Formula	Symmetry	Case	Theory	Remark	Result
dissociation step *CCO → *CO + *C on the (111) facet of Pt	-	-	harmonic transition-state theory on optB88-vdW//rev-vdW-DF2	the same calculation in rev-vdW-DF2 missed its lab check on barriers	log10 of the rate constant of the forward reaction in s⁻¹ at 200 °C 3.6; log10 of the rate constant of the forward reaction in s⁻¹ at 300 °C 5.2; log10 of the rate constant of the forward reaction in s⁻¹ at 400 °C 6.3; log10 of the reverse rate constant in s⁻¹ at 300 °C, per site at unit coverages 0.4
CH₂CH₂CH₂C* on Ir(111)	-	-	rev-vdW-DF2	this method missed its lab check	reaction energy of formation from gaseous CH₄ and gaseous H₂ 2.20 eV
electron-impact fragmentation of Mo(CO)₂(NH₃) gas into the anion Mo(CO)(NH₃)⁻ and the cation CO⁺	-	-	ωB97M-V//ωB97X-D3(BJ)	not checked against measurements; the double hybrid and the other functionals disagree; a ground state's spin is unsure; spin-contaminated	thermodynamic threshold (T = 0 K) 15.35 eV
dissociation step Mo(NH)(OH)(ad) → Mo(NH)(ad) + OH(ad) on β-Mo₂N(001) with mixed Mo/N termination	-	-	rev-vdW-DF2	this method missed its lab check; the program warned about an electronic state	transition-state energy relative to the adsorbed reactant 1.51 eV
hydroxyl-covered monoclinic ZrO₂(1̄11) with a bridging OH density of 4.5 × 10¹⁴ cm⁻²	-	Si atom (in SiH2; bonded to 2 H, and to 2 O and Zr of the surface) of reacted SiH2I2 (split into SiH2 (on O and Zr), I (on Zr) and I (with no bond to the surface)), adsorbed at an areal density of 0.75/nm²	r2SCAN ΔSCF on r2SCAN+rVV10 geometries	not checked against measurements; other products may be lower	ΔBE(Si 2p3/2) vs. Si bonded to 2 H and 2 I in SiH₂I₂(g) -1.52 eV; initial-state Si 2p3/2 binding-energy shift vs. Si bound to 2 H and 2 I in SiH₂I₂(g) -0.84 eV; relaxation part of the Si 2p3/2 XPS chemical shift relative to silicon bonded to 2 hydrogen and 2 iodine atoms in gas-phase SiH₂I₂ -0.68 eV
H/Si(001)-(2×1) (fully covered apart from the reacting sites)	-	band of the antisymmetric deformation of SiH3 bonded to Si (4 modes per cell) at the reacting site after the step Si2H6(g) → SiH3* + SiH3* (at the two atoms of one dimer (bare Si and bare Si)), 2.4 nm² supercell	PBEsol	not checked against measurements; the product may have lower forms; rough, from few k-points	infrared band strength per cell, summed over the two in-plane axes 250 km/mol
reaction YBr₂(NH₂)(g) + e⁻ → YBr(NH₂)⁺(g) + Br⁻(g) + e⁻	-	-	r2SCAN-D4//ωB97X-D3(BJ)	not checked against measurements	thermodynamic threshold (T = 0 K) 7.40 eV
amorphous multicomponent oxide with In, Ga and Zn cations in a mole ratio of 5:1:3	-	O atom (bonded to 2 In and 1 Zn; 2.58 Å from the defect) at interstitial H (charge -1; as H on metal; nearest metals In at 1.8 Å, Zn at 1.9 Å, In at 2.3 Å, Ga at 2.5 Å and Zn at 3.4 Å)	r²SCAN	such values missed their lab check; a learned potential made the glass; usually not the lowest form at this charge	¹⁷O quadrupole coupling C_Q (eQV_zz/h) 5.13 MHz; quadrupole asymmetry parameter η 0.51
gaseous WH2Cl3⁺	-	singlet, cation of: trichlorodihydridotungsten	ωB97M-V//ωB97X-D3(BJ)	-	electronic energy difference (triplet minus singlet) 0.31 eV
bare alpha-Fe₂O₃(011̄2)	-	reaction Fe(acac)3* + 3 H* (on O) → Fe vacancy holding 3 H + Fe(acac)3(g) at a top Fe atom (originally bonded to 5 O), surface unit cell of 1.35 nm²	r2SCAN+rVV10	not checked against measurements; a state may be metastable; another spin state is close in energy; crowded by its periodic images	desorption energy of the etching product 3.36 eV
MoP	#187	substrate-free layer, 0.84 nm thick, parallel to the (101̄0) plane, asymmetric slab of 6 atomic layers, ordered N adlayer (9.7 atoms/nm²) on the P-terminated top surface	PBEsol + non-self-consistent spin-orbit coupling on rescaled r2SCAN geometries	-	Fermi-level DOS normalized per conductor atom 0.384 states/(eV atom)
InGaZnO₄ with an amorphous structure	-	Ga atom (with a share of the trapped electrons; neighbours O at 1.86, 1.89 and 1.91 Å; nearest metal Ga at 2.53 Å; 1.38 Å from the defect) at an O vacancy (charge 0; the missing O was bonded to 2 Ga and 1 Zn; nearest metals Ga at 1.4 Å, Ga at 1.5 Å, Zn at 2.8 Å, In at 2.9 Å and In at 3.4 Å)	HSE06 on r2SCAN geometries	such values missed their lab check; a learned potential made the glass; includes a lasting rearrangement of the glass	⁷¹Ga NMR quadrupolar coupling parameter C_Q -17.2 MHz; quadrupole asymmetry parameter η 0.46
2-atom Ir cluster on the bare α-Al₂O₃(0001) surface	-	lowest-energy structure found, unreacted with the surface	r2SCAN+rVV10	this method missed its lab check; the flat form isn't level	binding energy per atom relative to isolated adatoms (positive = bound) 1.59 eV; adatom detachment energy (one atom, final state an isolated adatom) 3.17 eV; E/atom above the bulk metal 3.79 eV; per-atom atomization energy of the supported cluster, to free atoms and the bare surface 3.79 eV
amorphous multicomponent oxide with In, Ga and Zn cations in a mole ratio of 3:2:1	-	O atom (bonded to 2 In and 2 Ga; 2.48 Å from the defect) at an O vacancy (charge 0; the missing O was bonded to 2 In and 1 Ga; nearest metals In at 1.7 Å, In at 1.8 Å, Ga at 2.4 Å, In at 3.0 Å and Ga at 3.4 Å)	HSE06 on r2SCAN geometries	such values missed their lab check; a learned potential made the glass	¹⁷O quadrupole coupling C_Q (eQV_zz/h) 3.44 MHz
(0001) LaF₃	-	reaction La* + 3 F* + 3 HBr(g) → La vacancy + LaBr3(g) + 3 HF(g) at a top La atom (originally bonded to 9 F), surface unit cell of 1.33 nm²	r2SCAN+rVV10	this method missed its lab check on which materials etch	overall reaction energy per atom removed 6.27 eV
Co	#194	cleavage along a (0001) plane doped with Se at Co sites, Se in the uncleaved crystal, Se areal density 4.78 nm⁻², i.e. 1 per 4 primitive 2D cells, uncharged cell, interlayer spacing 1.98 Å at the cut	PBEsol	-	net Bader charge of selenium -0.36 e; minimum Se-Co distance 2.457 angstrom; local magnetic moment on Se 0.01 μ_B; dilation normal to the plane of the sheet 0.10 angstrom